ScGaSi2O7 (C2)
functional: GGA-PBEsol
mean electron effective mass: 0.62 electron masses

TaNbSi2 (P4/mmm)
functional: PET-OMat-S (machine-learned potential)
formation energy: -0.14 eV per atom